Simulation summary

Task: estimate the r2SCAN result for Rh4La2Ge3Sb (P-4m2).
Answer: interband ε2 (0.5 eV) 56, interband ε2 (0.75 eV) 39, interband ε2 (1 eV) 32, interband ε2 (1.25 eV) 33, interband ε2 (1.5 eV) 18 and interband ε2 (2 eV) 13

Q: What does r2SCAN give for Mg3YLa2 (P4/mmm)?
A: The field gradient Vzz (La) is -3.05 ×10²¹ V/m², the field gradient's asymmetry (La) is 0.00, the quadrupole coupling size (La) is 15.2 MHz, the highest NQR line (La) is 3.26 MHz, the field gradient Vzz (Y) is 1.34 ×10²¹ V/m² and the field gradient's asymmetry (Y) is 0.00.

Task: estimate the r2SCAN+rVV10 result for C18H14O4 (P-1).
Answer: volume 9 Å³ per atom

Task: estimate the r2SCAN+U result for CrPbCsF6 (Imma).
Answer: distance to the next valence band of its spin 0.00 eV